r²SCAN+rVV10 gives the reaction Hf-O + H2 → Hf-H + H-O of one molecule with one Hf-O bond in amorphous La2Hf2O7 (at one 2.15 Å bond picked for a low transition state and for a low product, with the attacked Hf bonded to 6 O, and the leaving O to 2 Hf and 2 La at angles of 90°, 123° and 126° to the bond, in the product) (remark: a learned potential made the glass; other bonds change too) a r(Hf_attacked–O_leaving) of 3.86 Å, a Hf–H attack distance (target atom to the attacking atom of the molecule) of 2.10 Å, an internuclear distance r between the attacking and transferred H atoms of the molecule of 2.39 Å and an internuclear distance r from the migrating H to the leaving-group O of 1.00 Å.

r²SCAN+rVV10 predicts that the reaction Hf-O + CH3OH → Hf-OCH3 + H-O of one molecule with one Hf-O bond in amorphous HfSiO4 (at one 2.19 Å bond picked as typical, with the attacked Hf bonded to 7 O, and the leaving O to 1 Si and 2 Hf at angles of 87° and 136° to the bond, in the product) (remark: a learned potential made the glass; other bonds change too; the attacked bond doesn't fully break) has a r(Hf_attacked–O_leaving) of 2.67 Å, a Hf(attacked)–O(molecule) distance of 2.08 Å, an O(molecule)–H(transferred) distance of 2.97 Å and an internuclear distance r from the migrating H to the leaving-group O of 1.01 Å.